Simulation summary

formula & symmetry & method & remark & result \\
\hline
LaPtGa$_2$ & #65 & PET-OMat-S (machine-learned potential) & without LO-TO splitting & top optical phonon 216 cm-1 \\
Ti2Fe3Co2 & Cm & MACE-MPA-0 (machine-learned potential) & - & volume 12.7 Å³/atom \\
SrHfPb$_2$O$_6$ & #216 & DFT (PBEsol) & doubtful & hole mass (harmonic mean over directions) 1.461 m_e \\
Al2NbW5 & Cmmm & PET-MAD-S 1.6 (machine-learned potential) & without LO-TO splitting & top optical phonon 337 cm-1 \\